Calculated properties

* CNbSiZr (space group P-6m2): PET-MAD-S 1.6 (machine-learned potential) formation energy from the elements -0.76 eV atom⁻¹
* O8Zn2Zr3 (space group C2/m): GGA-PBEsol formation energy from the elements -2.70 eV atom⁻¹